Calculated properties

HSE06 with spin–orbit coupling run on interface of In0.1875Ga0.8125As0.6875Sb0.3125 with GaAs0.4375Sb0.5625, (001) orientation, at the in-plane lattice constant of InP finished: conduction-band edge of GaAs0.4375Sb0.5625 above that of In0.1875Ga0.8125As0.6875Sb0.3125 = 0.279 eV, valence-band edge of In0.1875Ga0.8125As0.6875Sb0.3125 above that of GaAs0.4375Sb0.5625 = -0.155 eV, calculated energy gap of In0.1875Ga0.8125As0.6875Sb0.3125 = 0.569 eV, calculated energy gap of GaAs0.4375Sb0.5625 = 0.693 eV